| Formula | Case | Theory | Remark | Result |
|---|---|---|---|---|
| methylated amorphous SiO₂ with 2.8 Si-CH₃/nm² and 1.4 OH/nm² (model of SiOCH) | reaction O-H* + HfCp(OMe)3 → O-Hf(OMe)3* + CpH (HfCp(OMe)3 = (cyclopentadienyl)trimethoxohafnium), 1.45 nm² surface unit cell | rev-vdW-DF2//r2SCAN+rVV10 | not checked against measurements; one patch of a glass that a learned potential made; the slab may have a lower form | reaction energy from the separated reactants to the adsorbed products -0.56 eV; ΔE_rxn (separated reactants → separated products) -0.30 eV; ΔE_r for non-interacting reactants going to non-interacting products, with the surface annealed -0.66 eV; reaction energy for desorption of the gaseous product 0.25 eV |
| lanthanum-doped tetragonal ZrO₂ (space group P42/nmc) with La on 6.25% of its cation sites and compensating vacancies on 1.56% of its O sites | on a (001) polar-phase template at -1% epitaxial strain, in its own energetically favored orientation, one Zr₃₀La₂O₆₃ quasirandom configuration | r²SCAN | not checked against measurements | short lattice constant of the pseudocubic cell 5.048 Å; intermediate pseudocubic lattice constant 5.154 Å; max(a_pc, b_pc, c_pc) 5.264 Å |